Relaxed structures from a DFT study of the etch step *Ga + *AsH2 + HBr(g) → *Ga-Br + AsH3(g) (HBr turning AsH2 into AsH3, with its Br going to Ga; once the site has reacted with 2 HBr) on bare In0.5Ga0.5As(110)

They can include metastable forms, forms that only their symmetry keeps from distorting, and reference structures, such as a clean host or a free molecule. Many lattices were held, and may come from another functional. Learned potentials proposed many of the starting structures, and made any amorphous part.

A slab (30 As, 3 Br, 15 Ga, 3 H and 15 In atoms), relaxed in r2SCAN+rVV10 with the first 24 atoms held:
66
Lattice="10.1604 0 0 -0.0606 14.3474 0 0 0 25" pbc="T T F"
As 9.29 2.441 6
As 2.495 7.223 6.001
As 5.863 12.005 6.002
As 2.868 0.101 6.187
As 6.235 4.884 6.186
As 9.6 9.665 6.185
In 0.324 0.246 6.726
In 3.692 5.027 6.726
In 7.057 9.808 6.729
Ga 7.025 2.679 6.833
Ga 0.23 7.46 6.834
Ga 3.598 12.243 6.835
As 5.894 1.146 8.337
In 0.028 3.471 8.277
As 9.26 5.927 8.338
In 3.393 8.253 8.278
As 2.467 10.711 8.339
In 6.761 13.036 8.279
Ga 3.418 1.101 8.382
Ga 6.785 5.884 8.382
Ga -0.008 10.668 8.379
As 2.648 3.445 8.492
As 6.013 8.226 8.495
As 9.381 13.01 8.493
As 5.923 4.779 10.421
As 9.283 9.565 10.437
As 2.5 14.292 10.42
As 9.431 2.234 10.536
In 6.786 2.331 10.515
Ga 3.455 4.717 10.471
In 0.04 7.105 10.5
As 2.667 7.059 10.532
Ga 6.797 9.449 10.516
In 3.435 11.826 10.508
Ga 0.039 14.228 10.484
As 6.064 11.843 10.56
Ga 0.324 3.793 12.066
As 2.664 3.605 12.528
As 5.899 8.237 12.471
As 9.223 13.07 12.457
As 6.033 1.033 12.648
In 3.4 1.069 12.644
Ga 3.43 8.156 12.646
As 2.634 10.526 12.63
In 6.746 5.744 12.735
As 9.406 5.849 12.662
In -0.006 10.559 12.742
Ga 6.727 13.011 12.682
Ga 3.768 12.049 14.124
In 0.552 14.195 14.201
In 7.053 9.711 14.256
H 8.321 2.349 14.499
Ga 0.271 7.189 14.538
Ga 6.166 2.424 14.655
In 3.446 4.942 14.734
As 2.684 7.42 14.828
As 6.074 12.053 14.84
As 6.069 4.751 15.05
As 9.498 9.425 15.001
As 2.932 14.168 15.017
As 9.737 2.339 15.091
H 9.864 3.864 15.298
Br 2.501 3.209 16.412
Br 9.649 5.84 16.369
H 9.31 2.018 16.498
Br 6.2 1.104 16.559

A slab (30 As, 3 Br, 15 Ga, 3 H and 15 In atoms), relaxed in r2SCAN+rVV10 with the first 24 atoms held:
66
Lattice="10.1604 0 0 -0.0606 14.3474 0 0 0 25" pbc="T T F"
As 9.29 2.441 6
As 2.495 7.223 6.001
As 5.863 12.005 6.002
As 2.868 0.101 6.187
As 6.235 4.884 6.186
As 9.6 9.665 6.185
In 0.324 0.246 6.726
In 3.692 5.027 6.726
In 7.057 9.808 6.729
Ga 7.025 2.679 6.833
Ga 0.23 7.46 6.834
Ga 3.598 12.243 6.835
As 5.894 1.146 8.337
In 0.028 3.471 8.277
As 9.26 5.927 8.338
In 3.393 8.253 8.278
As 2.467 10.711 8.339
In 6.761 13.036 8.279
Ga 3.418 1.101 8.382
Ga 6.785 5.884 8.382
Ga -0.008 10.668 8.379
As 2.648 3.445 8.492
As 6.013 8.226 8.495
As 9.381 13.01 8.493
As 5.934 4.768 10.423
As 9.295 9.537 10.418
As 2.47 14.295 10.411
In 6.829 2.321 10.503
As 9.465 2.277 10.55
Ga 3.462 4.71 10.471
In 0.05 7.082 10.499
As 2.675 7.058 10.533
Ga 6.812 9.456 10.5
In 3.429 11.844 10.501
Ga 0.002 14.257 10.488
As 6.058 11.838 10.555
Ga 0.224 3.654 12.411
As 2.649 3.583 12.49
As 5.91 8.247 12.46
As 9.235 13.033 12.457
In 3.352 1.042 12.648
As 5.981 0.994 12.598
Ga 3.442 8.21 12.61
As 2.638 10.564 12.64
In 6.775 5.762 12.718
As 9.422 5.871 12.669
In -0.006 10.548 12.703
Ga 6.748 12.991 12.671
H 8.238 1.972 13.956
In 7.056 9.721 14.244
Ga 3.778 12.06 14.168
In 0.462 14.14 14.309
As 9.673 2.269 14.364
Ga 0.319 7.268 14.422
In 3.528 5.009 14.531
Ga 6.188 2.391 14.58
As 2.719 7.454 14.801
As 6.091 12.059 14.847
As 6.095 4.716 15.033
As 9.508 9.443 15.004
As 2.887 14.161 15.033
H 9.394 2.985 15.654
Br 6.413 1.13 16.515
Br 2.212 3.614 16.466
H 0.903 4.833 16.507
Br 9.817 5.895 16.54

A slab (29 As, 3 Br, 15 Ga and 15 In atoms), relaxed in r2SCAN+rVV10 with the first 24 atoms held:
62
Lattice="10.1604 0 0 -0.0606 14.3474 0 0 0 25" pbc="T T F"
As 9.29 2.441 6
As 2.495 7.223 6.001
As 5.863 12.005 6.002
As 2.868 0.101 6.187
As 6.235 4.884 6.186
As 9.6 9.665 6.185
In 0.324 0.246 6.726
In 3.692 5.027 6.726
In 7.057 9.808 6.729
Ga 7.025 2.679 6.833
Ga 0.23 7.46 6.834
Ga 3.598 12.243 6.835
As 5.894 1.146 8.337
In 0.028 3.471 8.277
As 9.26 5.927 8.338
In 3.393 8.253 8.278
As 2.467 10.711 8.339
In 6.761 13.036 8.279
Ga 3.418 1.101 8.382
Ga 6.785 5.884 8.382
Ga -0.008 10.668 8.379
As 2.648 3.445 8.492
As 6.013 8.226 8.495
As 9.381 13.01 8.493
As 5.963 4.768 10.437
As 9.267 9.583 10.432
In 6.807 2.303 10.521
As 9.449 2.257 10.502
Ga 3.5 4.699 10.47
As 2.682 7.045 10.526
In 0.057 7.145 10.463
Ga 6.787 9.423 10.515
In 3.402 11.848 10.509
As 6.027 11.797 10.53
Ga 0.023 14.244 10.502
As 2.496 14.317 10.454
Ga 0.32 3.715 12.192
As 2.708 3.603 12.499
As 5.904 8.192 12.491
As 9.185 13.105 12.49
As 5.998 0.955 12.626
As 9.441 5.877 12.616
Ga 3.436 8.163 12.623
As 2.599 10.524 12.623
Ga 6.704 12.951 12.62
In 3.328 1.057 12.746
In -0.024 10.631 12.71
In 6.789 5.697 12.78
Ga 0.411 7.387 14.184
In 6.99 9.754 14.241
Ga 3.586 12.109 14.163
Br 9.627 2.696 14.302
In 0.136 0.003 14.508
Ga 6.822 2.284 14.489
In 3.563 4.829 14.71
As 2.744 7.355 14.821
As 5.941 12.084 14.804
As 9.479 9.427 14.979
As 6.217 4.548 15.088
As 2.644 14.203 15.07
Br 7.847 0.624 16.098
Br 2.451 3.414 16.514

A slab (29 As, 3 Br, 15 Ga and 15 In atoms), relaxed in r2SCAN+rVV10 with the first 24 atoms held:
62
Lattice="10.1604 0 0 -0.0606 14.3474 0 0 0 25" pbc="T T F"
As 9.29 2.441 6
As 2.495 7.223 6.001
As 5.863 12.005 6.002
As 2.868 0.101 6.187
As 6.235 4.884 6.186
As 9.6 9.665 6.185
In 0.324 0.246 6.726
In 3.692 5.027 6.726
In 7.057 9.808 6.729
Ga 7.025 2.679 6.833
Ga 0.23 7.46 6.834
Ga 3.598 12.243 6.835
As 5.894 1.146 8.337
In 0.028 3.471 8.277
As 9.26 5.927 8.338
In 3.393 8.253 8.278
As 2.467 10.711 8.339
In 6.761 13.036 8.279
Ga 3.418 1.101 8.382
Ga 6.785 5.884 8.382
Ga -0.008 10.668 8.379
As 2.648 3.445 8.492
As 6.013 8.226 8.495
As 9.381 13.01 8.493
As 5.923 4.764 10.421
As 9.292 9.539 10.43
As 2.49 14.304 10.415
As 9.457 2.238 10.51
In 6.828 2.313 10.499
Ga 3.445 4.698 10.483
In 0.048 7.079 10.499
As 2.676 7.06 10.545
Ga 6.805 9.485 10.492
In 3.436 11.85 10.498
Ga 0.021 14.223 10.507
As 6.061 11.858 10.56
Ga 0.185 3.54 12.385
As 2.612 3.498 12.499
As 5.917 8.3 12.477
As 9.264 13.11 12.497
As 6.053 1.018 12.606
Ga 3.449 8.264 12.596
In 3.413 0.977 12.679
In 6.772 5.817 12.681
As 9.415 5.785 12.663
In -0.002 10.631 12.681
As 2.638 10.601 12.658
Ga 6.795 13.012 12.673
Ga 0.337 7.399 14.142
Ga 3.753 12.148 14.184
In 3.655 5.09 14.278
In 7.049 9.812 14.26
Br 9.503 2.383 14.466
Ga 6.433 2.41 14.552
In 0.29 13.982 14.635
As 2.671 7.42 14.795
As 6.074 12.138 14.865
As 6.126 4.75 15.002
As 9.521 9.439 14.974
As 2.826 14.235 15.009
Br 6.352 1.248 16.534
Br 9.268 13.119 16.663

A slab (29 As, 3 Br, 15 Ga and 15 In atoms), relaxed in r2SCAN+rVV10 with the first 24 atoms held:
62
Lattice="10.1604 0 0 -0.0606 14.3474 0 0 0 25" pbc="T T F"
As 9.29 2.441 6
As 2.495 7.223 6.001
As 5.863 12.005 6.002
As 2.868 0.101 6.187
As 6.235 4.884 6.186
As 9.6 9.665 6.185
In 0.324 0.246 6.726
In 3.692 5.027 6.726
In 7.057 9.808 6.729
Ga 7.025 2.679 6.833
Ga 0.23 7.46 6.834
Ga 3.598 12.243 6.835
As 5.894 1.146 8.337
In 0.028 3.471 8.277
As 9.26 5.927 8.338
In 3.393 8.253 8.278
As 2.467 10.711 8.339
In 6.761 13.036 8.279
Ga 3.418 1.101 8.382
Ga 6.785 5.884 8.382
Ga -0.008 10.668 8.379
As 2.648 3.445 8.492
As 6.013 8.226 8.495
As 9.381 13.01 8.493
As 9.288 9.533 10.42
As 2.497 14.305 10.43
As 9.455 2.266 10.529
In 6.829 2.36 10.46
Ga 3.439 4.715 10.487
As 5.923 4.802 10.45
In 0.06 7.075 10.51
As 2.686 7.069 10.543
Ga 6.806 9.436 10.52
In 3.411 11.832 10.514
As 6.043 11.822 10.537
Ga 0.025 14.261 10.469
Ga 0.211 3.684 12.321
As 9.235 13.029 12.409
As 6.006 0.964 12.546
As 2.629 3.626 12.543
As 5.904 8.292 12.521
As 2.629 10.522 12.639
Ga 6.765 12.942 12.637
In 3.362 1.118 12.658
In 6.844 5.84 12.72
As 9.47 5.895 12.707
Ga 3.431 8.147 12.681
In -0.008 10.527 12.716
Ga 6.528 2.691 14.073
Ga 3.694 12.098 14.122
In 0.434 14.235 14.196
In 7.075 9.767 14.321
Br 9.361 2.34 14.45
In 3.463 4.903 14.746
Ga 0.281 7.197 14.661
As 6.025 12.128 14.817
As 2.726 7.402 14.868
As 6.148 4.747 15.05
As 9.536 9.49 15.026
As 2.84 14.224 15.011
Br 2.558 3.229 16.435
Br 9.616 5.918 16.454
